Calculated properties

| Crystal | Case | Functional | Remark | Tilt of the tails from the surface normal [degrees] |
|---|---|---|---|---|
| (111) face of bare nickel | ordered monolayer of the phosphonic acid C12H24F3O3P (R-PO(OH)2 → RPO3H* + ½ H2, R = 12,12,12-trifluorododecyl), coverage 4.81 molecules nm⁻², 1 per surface cell | rev-vdW-DF2 | this kind of calculation missed its lab check; such tilts were far too large | 21 |
| H-capped diamond(111), each top C atom bonded to exactly one H | ordered monolayer of the alkyne C14H26 (C-H* + R-C≡CH → C-CH=CHR*, R = dodecyl), coverage 3.65 molecules nm⁻², 1 per surface cell | rev-vdW-DF2 | this kind of calculation missed its lab check; such tilts were far too large | 50 |
| bare α-Al2O3(1-102) | ordered monolayer of the alcohol C18H38O (R-OH → RO* + H*, R = octadecyl, H* on a surface anion), 4.11 molecules per nm², 1 per cell | rev-vdW-DF2 | this kind of calculation missed its lab check; such tilts were far too large | 46 |
| (111) face of bare aluminum | ordered monolayer of C6H6O (R-OH → RO* + ½ H2, R = phenyl), coverage 3.63 molecules nm⁻², 1 per surface cell | rev-vdW-DF2 | this kind of calculation missed its lab check; such tilts were far too large | 46 |
| (111) face of bare rhodium | ordered monolayer of the carboxylic acid C8H8O2 (R-COOH → RCOO* + ½ H2, R = benzyl), coverage 3.22 molecules nm⁻², 1 per surface cell | rev-vdW-DF2 | this kind of calculation missed its lab check; such tilts were far too large | 74 |
| bare tetragonal SrTiO3(001), TiO2-ended | ordered monolayer of the sulfonic acid C4H10O3S (R-SO3H → RSO3* + H*, R = butyl, H* on a surface anion), coverage 3.3 molecules nm⁻², 1 per surface cell | rev-vdW-DF2 | this kind of calculation missed its lab check; such tilts were far too large | 50 |
| (111) face of bare iridium | ordered monolayer of the carboxylic acid C13H26O2 (R-COOH → RCOO* + ½ H2, R = dodecyl), coverage 5.24 molecules nm⁻², 1 per surface cell | rev-vdW-DF2 | this kind of calculation missed its lab check; such tilts were far too large | 5 |
| (0001) face of bare rhenium | ordered monolayer of the amine C18H39N (R-NH2 → RNH2*, R = octadecyl), coverage 3.81 molecules nm⁻², 1 per surface cell | rev-vdW-DF2 | this kind of calculation missed its lab check; such tilts were far too large | 48 |
| bare θ-TaN(0001), Ta termination | ordered monolayer of the phosphonic acid C4H11O3P (R-PO(OH)2 → RPO3H* + ½ H2, R = butyl), coverage 4.48 molecules nm⁻², 1 per surface cell | rev-vdW-DF2 | this kind of calculation missed its lab check; such tilts were far too large | 39 |
| (110) face of bare tungsten | ordered monolayer of the carboxylic acid C12H22O2 (R-COOH → RCOO* + ½ H2, R = undec-10-enyl), coverage 4.72 molecules nm⁻², 1 per surface cell | rev-vdW-DF2 | this kind of calculation missed its lab check; such tilts were far too large; a carboxylate has bent over, and binds through its carbon too | 35 |